KCo$_2$O$_3$ in #9 was studied in r2SCAN+U+rVV10, where its formation energy equals -1.32 eV/atom.